DFT results

* C diffusion along the Σ5(210)[001] symmetric tilt GB in bcc W: r2SCAN meta-GGA (remark: this method missed its lab check) C interstitial migration barrier along [1-20] 2.08 eV